Calculated properties

Sr<sub>8</sub>Al<sub>11</sub>SbO<sub>24</sub>Se<sub>2</sub>(1 0 1) (space group P-4) by r2SCAN (remark: may be polar) => specific surface energy 1.04 J m-2
AgTaO<sub>3</sub>(02-21) (space group R-3c) by r2SCAN => specific surface energy 1.00 J m-2
CdGaAl<sub>3</sub>Sb<sub>4</sub>Se(11-20) (space group R3m) by r²SCAN+rVV10 => specific surface energy 0.68 J m-2
Cu<sub>4</sub>Al<sub>3</sub>Sb(SO<sub>4</sub>)<sub>8</sub>(1 1 -1) (space group C2/m) by r2SCAN => specific surface energy 0.31 J m-2
BaAg<sub>2</sub>Hg<sub>2</sub>O<sub>4</sub>(1 0 0) (space group P4/nbm) by r2SCAN (remark: may be polar) => specific surface energy 1.05 J m-2
Cu3SiO4 (space group Cccm), (110) surface by r²SCAN+U+rVV10 (remark: may be polar) => specific surface energy 0.93 J m-2
ordered Mg<sub>0.8</sub>Cd<sub>0.2</sub>Te(1 3 0) (space group I-4) by r²SCAN+rVV10 => specific surface energy 0.53 J m-2
ordered Cd<sub>0.125</sub>Zn<sub>0.875</sub>O(0 0 1) (space group Cm), another cut by r2SCAN => specific surface energy 1.09 J m-2
Cu<sub>2</sub>GeSe<sub>2</sub>S(3 1 0) (space group Cmc2<sub>1</sub>) by r²SCAN+rVV10 => specific surface energy 0.48 J m-2
Ti<sub>3</sub>Cu<sub>4</sub>Al<sub>2</sub>(10-11) (space group P6<sub>3</sub>/mcm) by r2SCAN => specific surface energy 1.93 J m-2
Zr<sub>3</sub>Pt<sub>4</sub>(41-50) (space group R-3) by r2SCAN (remark: perhaps lowered by a distortion) => specific surface energy 1.75 J m-2
Fe<sub>3</sub>Ni<sub>2</sub>N(1 1 1) (space group P4<sub>1</sub>32) by r²SCAN+rVV10 => specific surface energy 2.48 J m-2
Zn<sub>2</sub>SiS<sub>4</sub>(0 0 1) (space group I-4) by r²SCAN+rVV10 (remark: may be polar) => specific surface energy 1.40 J m-2
Cu<sub>2</sub>GeTe<sub>2</sub>S(1 3 -1) (space group Cc) by r²SCAN+rVV10 => specific surface energy 0.45 J m-2
K<sub>3</sub>GeTe<sub>3</sub>(0 1 0) (space group C2/c) by r²SCAN+rVV10 => specific surface energy 0.29 J m-2
CsSrP(2 0 1) (space group Pnma) by r2SCAN => specific surface energy 0.37 J m-2
Ag<sub>7</sub>AuTa<sub>4</sub>Nb<sub>4</sub>O<sub>24</sub>(0 0 1) (space group I4mm) by r2SCAN (remark: perhaps lowered by a distortion) => specific surface energy 0.90 J m-2
Ti<sub>6</sub>CO<sub>2</sub>(2-1-12) (space group P-31m) by PBEsol => specific surface energy 2.27 J m-2
ZrZn<sub>3</sub>(10-10) (space group P6<sub>3</sub>/mmc) by r2SCAN => specific surface energy 1.31 J m-2
Sr<sub>2</sub>Sn(0 0 1) (space group Pnma) by r²SCAN+rVV10 => specific surface energy 0.67 J m-2
Hf<sub>2</sub>In(2 1 1) (space group I4/mcm) by r2SCAN => specific surface energy 1.56 J m-2
YMg<sub>4</sub>Cu(1 1 0) (space group Cmmm) by r2SCAN => specific surface energy 0.87 J m-2
Ni<sub>3</sub>Pt<sub>4</sub>(21-31) (space group R3) by PBEsol => specific surface energy 1.96 J m-2
Nb6RhPd (space group Pm-3), (221) surface by r2SCAN => specific surface energy 2.61 J m-2
Ta3Os2 (space group Cmm2), (110) surface by r2SCAN => specific surface energy 3.13 J m-2
La3PbC (space group Pm-3m), (310) surface by r²SCAN+rVV10 => specific surface energy 1.05 J m-2
Au<sub>2</sub>S(2 2 1) (space group Pn-3m) by r2SCAN => specific surface energy 0.56 J m-2
ScHfN<sub>2</sub>(10-14) (space group R-3m) by r2SCAN => specific surface energy 1.55 J m-2
LaPdIn<sub>4</sub>(1 0 0) (space group Cmcm) by r2SCAN => specific surface energy 0.85 J m-2
Zr<sub>3</sub>Pd<sub>4</sub>(14-50) (space group R-3) by r2SCAN => specific surface energy 1.57 J m-2
GaSn<sub>2</sub>Bi(10-14) (space group R3m) by r²SCAN+rVV10 => specific surface energy 0.68 J m-2
Sc<sub>5</sub>Ge<sub>2</sub>(1 1 1) (space group C2/c) by r2SCAN => specific surface energy 1.33 J m-2